Simulation summary

| formula | symmetry | system | method | remark | result |
|---|---|---|---|---|---|
| Cr1 La2 O6 Zn1 | R-3 | - | PBEsol+DMFT | - | largest screened d-shell local moment in the paramagnetic phase 1.956 μ_B; largest instantaneous d-shell magnetic moment 2.297 μ_B |
| Bi2 Mg1 Sr2 (1 1 0) surface | Cmc21 | 14.1 Å film | optB88-vdW | - | electron affinity (EA) 2.1 eV |
| Cu2 O3 Sr1 | Cmmm | calcium substituting for copper, 1 in 12 | HSE06 hybrid DFT | - | electronic density of states near the Fermi level (within about 0.4 eV) 0.229 states/eV per atom |
| Al1 B3 Ga3 N7 | R3m | oxygen substituting for nitrogen (site 7 of 7), 3.57% O | DFT (PBEsol) | doubtful | net spin magnetic moment per cell 0.124 μ_B; largest local spin magnetic moment μ_spin 0.004 μ_B |
| Al1 Rh2 Sc3 | P4/mmm | - | vdW-DF-cx | - | electronic density of states near the Fermi level (within about 0.4 eV) 0.518 states/eV per atom |
| Mg2 Sc1 Zn1 (1 1 0) surface | P4mm | 8.9 Å film | HSE06 hybrid DFT | - | vacuum work function 3.6 eV |
| ZnCuMo2O8 | P-1 | - | HSE06 hybrid DFT | - | imaginary part of the refractive index at 589 nm 0.000 |
| RbAg2Cl3 | - | (010) film, about 8 Å thick (on the ordered crystal's own axes), with Au for the outermost Ag | DFT (PBEsol) | - | ionization potential (IP) 5.1 eV |
| Ba2 Ge3 Mg6 | P31m | - | r2SCAN meta-GGA | - | electronic density of states near the Fermi level (within about 0.4 eV) 0.357 states/eV per atom |
| Ag1 Au1 Cl4 Cs2 F2 | Fmmm | - | AM05 | doubtful: it includes the strain energy of another functional's geometry | ΔH_mix relative to Cs2AgAuF6 (I4/mmm) and Cs2AgAuCl6 (I4/mmm) 12.86 meV atom⁻¹ |
| Sc2CrPt9 | P4/mmm | neutral Pt vacancy (site 1 of 4), 24-atom cell | r2SCAN meta-GGA | - | electronic density of states near the Fermi level (within about 0.4 eV) 0.747 states/eV per atom; DOS spin polarization near EF 26.85 %; net spin magnetic moment per cell 4.355 μ_B; largest local spin magnetic moment μ_spin 3.186 μ_B |
| CuHfNS | R-3m | - | DFT-LDA | - | theoretical direct band gap 1.539 eV |
| ordered CdS0.2Te0.8 (1 0 0) surface | I-4m2 | 9.0 Å film | DFT (PBEsol) | - | electron affinity (EA) 4.0 eV |
| Ga1 Hf2 Zn3 | Fmmm | indium substituting for zinc (site 2 of 2), 1 in 18 | r2SCAN meta-GGA | - | energy of substitution 0.5 eV |
| I3 In2 Na1 (0 0 1) surface | Immm | 21.5 Å film | DFT (PBEsol) | - | ionization potential (IP) 4.7 eV |
| ordered CaMg1.5Zn0.5 (10-10) surface | P63/mmc | 15.9 Å film | DFT (PBEsol) | - | vacuum work function 3.2 eV |